First-principles data

At the DFT-HSE06 level, a Bi dopant on a Zn site (BiZn) in ZnO (charge +2, spin 1/2, about C3v symmetry, nucleus: Zn with 4 O at 1.92 to 2.05 Å, 2.05 Å from the atom with the most spin, mean of 6 alike) shows a ⁶⁷Zn quadrupolar coupling constant C_Q of 20.0 MHz, a nuclear quadrupole coupling asymmetry η of 0.39, a Voronoi spin population of the atom of 0.001 electrons, a N_s↑ − N_s↓ in the atom's PAW sphere of -0.001 electrons and an integrated d spin density inside the atomic PAW sphere of 0.002 electrons.